Simulation summary

| crystal | space group | theory | remark | TO phonon at Γ [cm⁻¹] |
|---|---|---|---|---|
| zircon-type scandium(III) phosphate | I4<sub>1</sub>/amd | revPBE | the highest polar mode's | 1010 |
| K4Nb6O17 | Pna21 | PBE+D3 | the highest polar mode's | 900 |